DFT results

According to r²SCAN, the V_Pd× defect (site 4 of 4) in Mg2TaPd9 (P4/mmm) (simulation box of 24 atoms) has a mean outward displacement of first-shell atoms from the defect site of -0.036 Å and a max. displacement of host atoms of 0.147 Å. At the HSE level, the V_C× defect (site 1 of 2) in Hf4Ti2Al3C3 (C2/c) (supercell size: 24 atoms, reference: pure elements) (remark: doubtful: it includes the strain energy of another functional's geometry) shows an E_form of 3.40 eV. At the GGA-PBEsol level, the Sn_Pd× defect (next to 1 In, 4 Mn and 3 Sn) in Mn2Pd4InSn (R-3m) (simulation box of 32 atoms) shows a N(E) within ~0.4 eV of E_F of 0.478 states/eV per atom, a spin polarization near the Fermi level of -30.75 %, a total spin magnetic moment of the cell of 32.72 Bohr magnetons and a maximum local spin moment of 3.926 Bohr magnetons. According to DFT-LDA, the (11-20) face of barium hexafluorosilicate (R-3m) (t_film = 7.2 Å) has an E_vac − E_CBM of 1.58 eV. At the rVV10 level, ordered GaTe0.375Se0.625 (Cm) (remark: doubtful: the gap is so narrow that the bands may be inverted) shows a harmonic average of the effective mass of holes over crystal directions of 0.175 m_0. At the r²SCAN level, CeNi9Si2 (I4_1/amd) shows an a-axis lattice constant of 9.700 Å and a c lattice constant of 6.131 Å. At the HSE level, the (11-20) face of CsNaHgF6 (P312) (t_film = 8.9 Å) (remark: doubtful: this k-mesh is coarse for a metal) shows an E_vac − E_CBM of 7.80 eV. According to r²SCAN, the S_Sb defect (site 2 of 5) in ordered In0.5Ga0.5As0.375Sb0.625 (Pmm2) (1/10 substitution) has a computed gap between the highest occupied and lowest unoccupied levels of 0.000 eV. At the rMS-RPBEl level, a neutral In vacancy in Zr6InAl (Pm-3) (32-atom cell, from the pure elements) (remark: doubtful: it includes the strain energy of another functional's geometry) shows an E_form of 3.66 eV. At the GGA-PBEsol level, the Ti_Zr defect (site 2 of 3) in Zr3Al2 (P4_2/mnm) (1/24 substitution) shows a N(E) within ~0.4 eV of E_F of 1.025 states/eV per atom. According to r²SCAN, a neutral O interstitial in In3N2P (Cc) (36-atom cell) has a max. displacement of host atoms of 0.395 Å. According to HSE, the V_Te× defect in Cs2TeCl4I2 (I4/m) (supercell size: 36 atoms, reference: pure elements) (remark: doubtful: it includes the strain energy of another functional's geometry) has an E_form of 3.36 eV. According to r²SCAN, the (110) surface of HfPd2In (P4/mmm) (4.7 Å film) has an average nearest-neighbor distance of 2.682 Å, a height difference between the highest and lowest nuclei in the film of 2.689 Å and a minimum interatomic distance of 2.618 Å. At the MACE-MPA-0 (machine-learned potential) level, MnNi2Ga3 (P4/mmm) shows a volume per atom of 12.9 Å³ per atom. According to GGA-PBEsol, the Fe_Mn× defect in MnFeGa (I4mm) (supercell size: 27 atoms, reference: pure elements) (remark: doubtful: the cells may be in different spin or electronic states, so their differences needn't come from the stated change) has an E_form of -0.04 eV. According to HSE, the (010) face of CsCl2 (C2/m) (t_film = 9.4 Å) has an E_vac − E_CBM of 3.77 eV.